Computed values

1. Sc2ZrWO8 (I-4): G₀W₀@r²SCAN, before the exciton computed G₀W₀ quasiparticle gap (excitonic effects neglected) 4.65 eV
2. AgBC4N4 (P-43m): G₀W₀@r²SCAN, before the exciton computed G₀W₀ quasiparticle gap (excitonic effects neglected) 7.69 eV
3. wurtz-stannite Li₂CdGeS₄: G₀W₀@r²SCAN, before the exciton computed G₀W₀ quasiparticle gap (excitonic effects neglected) 4.11 eV
4. GaSI (Pca2₁, #29): G₀W₀@r²SCAN, before the exciton computed G₀W₀ quasiparticle gap (excitonic effects neglected) 3.80 eV
5. xenotime YPO₄: G₀W₀@r²SCAN, before the exciton computed G₀W₀ quasiparticle gap (excitonic effects neglected) 9.25 eV
6. barium strontium oxide (Ba₃Sr₄O₇) (C2/m, #12): G₀W₀@r²SCAN, before the exciton computed G₀W₀ quasiparticle gap (excitonic effects neglected) 4.77 eV
7. barium tin sulfide (BaSn₃S₄) (Pm, #6): G₀W₀@r²SCAN, before the exciton computed G₀W₀ quasiparticle gap (excitonic effects neglected) 1.51 eV
8. alumotantite (AlTaO₄): G₀W₀@r²SCAN, before the exciton computed G₀W₀ quasiparticle gap (excitonic effects neglected) 5.50 eV